When InZn3Au4Ca2 [P-4m2, No. 115] is calculated with DFT-r2SCAN, the Au–Zn nearest-neighbor distance is 2.50 Å, the Au–In nearest-neighbor distance is 2.75 Å and the Ca–Au nearest-neighbor distance is 3.25 Å. We ran DFT-r2SCAN on Zr4Sr3RaO12 [Amm2, No. 38] and found that its Zr–O nearest-neighbor distance is 2.08 Å, its Sr–O nearest-neighbor distance is 2.55 Å and its Ra–O nearest-neighbor distance is 2.86 Å. We ran DFT-r2SCAN on Sn4Au2Ir [C2/m, No. 12] and found that its Ir–Sn nearest-neighbor distance is 2.67 Å and its Au–Sn nearest-neighbor distance is 2.76 Å. When In3YLa2Te6 [C2/m, No. 12] is calculated with r2SCAN+rVV10, the Y–Te nearest-neighbor distance is 3.10 Å, the La–Te nearest-neighbor distance is 3.22 Å and the In–Te nearest-neighbor distance is 3.37 Å. We ran DFT-r2SCAN on Ga3CuNd [I4mm, No. 107] and found that its Cu–Ga nearest-neighbor distance is 2.37 Å and its Nd–Ga nearest-neighbor distance is 3.12 Å. When AlGaGe [F-43m, No. 216] is calculated with DFT-r2SCAN, the Al–Ge nearest-neighbor distance is 2.68 Å and the Ga–Al nearest-neighbor distance is 2.68 Å. When Zr2NpK2S6 [C2/m, No. 12] is calculated with r2SCAN+rVV10, the Zr–S nearest-neighbor distance is 2.60 Å, the Np–S nearest-neighbor distance is 2.76 Å and the K–S nearest-neighbor distance is 3.10 Å. When GaZnNiMn [F-43m, No. 216] is calculated with DFT-r2SCAN, the Mn–Zn nearest-neighbor distance is 2.56 Å, the Ni–Ga nearest-neighbor distance is 2.56 Å and the Ni–Zn nearest-neighbor distance is 2.56 Å.